Calculated properties

Task: estimate the rVV10 result for Pt2TiS3Se3 (space group P3m1, trigonal).
Answer: incompressibility 46 GPa

Q: What does evGW@r²SCAN give for ZnPbMg2Te4 (space group Cm, monoclinic)?
A: The theoretical band-gap energy is 1.8 eV.

Q: What does SCAN+rVV10 give for RuSr2S4 (space group I4/mmm, tetragonal) (under 4 GPa pressure)?
A: The cell volume per atom is 21 Å³ per atom.

Task: estimate the r2SCAN result for a sheet of ScGeBiTe4 (+1.5% biaxial strain in its plane).
Answer: directionally averaged hole effective mass (harmonic mean) 0.547 m_e, strain energy per atom 3.173 meV atom⁻¹ and average in-plane stress σ2D (+ tensile, − compressive) 1.603 N/m

Q: What does r2SCAN give for Si8Ge3C3Sn2 (space group Pm) (at 1.5 GPa)?
A: The a-axis length is 6.424 Å, the lattice constant b is 3.639 Å, the c is 12.26 Å, the ρ is 4.208 g/cm³, the ⟨dNN⟩ is 2.134 Å and the minimum first-shell distance around Sn is 2.195 Å.

Task: estimate the HSE06 result for MnNaAgTe2 (space group F222, orthorhombic).
Answer: maximum spin magnetic moment on a single atom 4.363 μ_B

Task: estimate the MACE-MPA-0 (machine-learned potential) result for InAl2BAs4 (space group Cm).
Answer: incompressibility 67 GPa

Task: estimate the PET-MAD-S 1.6 (machine-learned potential) result for Sn3GaNb2 (space group Fdd2, orthorhombic).
Answer: cell volume per atom 22 Å³ per atom

Task: estimate the optB88-vdW result for ZnMgGe (space group P63/mmc, hexagonal).
Answer: cell volume per atom 19 Å³ per atom

Task: estimate the mBEEF result for In3VO6 (space group R3, rhombohedral) (collinear AFM, moments changing sign from one (10-10) plane to the next).
Answer: maximum spin magnetic moment on a single atom 1.889 μ_B

Q: What does LDA+U give for FeCs2BrF6 (space group I4/mmm, tetragonal) (uniaxially strained by +2.4% along [110])?
A: The cell volume per atom is 19 Å³ per atom.

Task: estimate the PBEsol result for AlSe2 (space group P1, triclinic) (with the lattice vectors of GaSe2) (remark: doubtful: this method may have relaxed the cell to another structure than the given one).
Answer: incompressibility 26 GPa

Q: What does HSE06 give for TaMg2N3 (space group C2/c, monoclinic) (uniaxially strained by +1.5% along [010])?
A: The theoretical minimum direct band gap is 3.458 eV, the directionally averaged hole effective mass (harmonic mean) is 0.590 m_e, the strain energy per atom is 1.000 meV atom⁻¹ and the axial stress under uniaxial loading (tensile positive) is 1.851 GPa.

Q: What does optB86b-vdW give for carbon dioxide (CO2) (space group Cmce, orthorhombic) (under 1 GPa pressure)?
A: The electron effective mass is 0.75 m_e.

Task: estimate the PET-OMat-S (machine-learned potential) result for Ni3PtBa2 (space group R-3m, rhombohedral) (uniaxially strained by -1% along [0001]).
Answer: cell volume per atom 19 Å³ per atom

Q: What does r2SCAN give for Pd9Mn7 (space group I4/mmm, tetragonal)?
A: The a-axis length is 8.029 Å, the c is 7.327 Å, the ρ is 9.438 g/cm³ and the ⟨dNN⟩ is 2.679 Å.

Q: What does MACE-MPA-0 (machine-learned potential) give for In4BAs4Sb (space group R3m, rhombohedral)?
A: The second-order elastic constant C44 is 17.78 GPa, the νH is 0.346, the theoretical Vickers hardness (Hv, empirical model) is 2.887 GPa, the longitudinal sound velocity vl (polycrystalline) is 3.906 km/s, the transverse sound velocity vt of the polycrystalline aggregate is 1.896 km/s and the Debye temperature ΘD from the average sound velocity is 209.3 K.

Task: estimate the r²SCAN+SOC result for Cu3Pt (space group Pm-3m, cubic) (uniaxially strained by -1.5% along [110]).
Answer: near-Fermi-level density of states (DOS, window half-width ≈ 0.2 eV) 0.460 states/eV per atom

Task: estimate the HSE06 result for Sr3NbN3 (space group Cmcm).
Answer: cell volume per atom 20 Å³ per atom

Q: What does PBEsol give for PdFr2F5 (space group P4/mmm, tetragonal) (biaxially strained by +1% in the (001) plane, cell otherwise fixed)?
A: The near-Fermi-level density of states (DOS, window half-width ≈ 0.2 eV) is 0.070 states/eV per atom, the strain energy per atom is -0.013 meV atom⁻¹ and the avg. in-plane stress (+ = tension) is 0.408 GPa.

Task: estimate the r²SCAN+SOC result for Bi2Sc6SbS3 (space group C2/m, monoclinic) (with the lattice vectors of Sc6Bi2SbSe3).
Answer: near-Fermi-level density of states (DOS, window half-width ≈ 0.4 eV) 0.521 states/eV per atom

Q: What does r2SCAN give for RhV7 (space group I4/mmm, tetragonal) (-1% (001) biaxial strain) (remark: doubtful: the average over energy may be far from the value at the Fermi level itself, and can even change the other way)?
A: The near-Fermi-level density of states (DOS, window half-width ≈ 0.2 eV) is 0.853 states/eV per atom.

Task: estimate the PBEsol result for AlSc3Cu2O8 (space group R-3m, rhombohedral).
Answer: E_f -2.5 eV/atom

Q: What does PET-OMat-S (machine-learned potential) give for FeIr5Ta2 (space group Amm2, orthorhombic)?
A: The cell volume per atom is 15 Å³ per atom.

Task: estimate the rev-vdW-DF2 result for Tl3AsSe3 (space group R3m) (+2.25% uniaxial strain along [1-100]).
Answer: strain energy per atom 0.681 meV atom⁻¹ and axial stress under uniaxial loading (tensile positive) 0.293 GPa

Q: What does PET-MAD-S 1.6 (machine-learned potential) give for Y5LaAs6 (space group C2/m, monoclinic) (+1% (010) biaxial strain)?
A: The cell volume per atom is 26 Å³ per atom.

Task: estimate the PBEsol result for SnMg2S2Te (space group P3m1, trigonal).
Answer: cell volume per atom 22 Å³ per atom

Task: estimate the PBEsol result for NiAuAl4 (space group P3m1) (remark: doubtful).
Answer: near-Fermi-level density of states (DOS, window half-width ≈ 0.2 eV) 0.362 states/eV per atom

Q: What does MACE-MPA-0 (machine-learned potential) give for Al3NiNb2 (space group R-3m, rhombohedral)?
A: The Voigt–Reuss–Hill shear modulus is 100.1 GPa, the Young's modulus E in the Hill approximation is 249.0 GPa, the second-order elastic constant C11 is 304.4 GPa, the second-order elastic constant C12 is 91.15 GPa, the second-order elastic constant C13 is 95.60 GPa and the second-order elastic constant C33 is 287.2 GPa.

Task: estimate the TM result for Ir2MnGe (space group Fm-3m, cubic).
Answer: E_f -0.3 eV/atom

Task: estimate the MACE-MPA-0 (machine-learned potential) result for AlRhMnNb (space group F-43m, cubic).
Answer: longitudinal sound velocity vl (polycrystalline) 5.807 km/s, transverse sound velocity vt of the polycrystalline aggregate 2.989 km/s and Debye temperature ΘD from the average sound velocity 410.3 K

Task: estimate the HSE06 result for MnNaKCl6 (space group C2, monoclinic) (spin spiral with a rotation angle of 120°).
Answer: net magnetization 0.0 Bohr magnetons per atom